{"compound": "La3CdO4", "space_group": "Pm-3m", "system": "P substituting for O (next to 6 La), 25% P", "method": "DFT (PBEsol)", "density of electronic states g(E) within roughly 0.4 eV on either side of the Fermi level [states/eV per atom]": 0.353}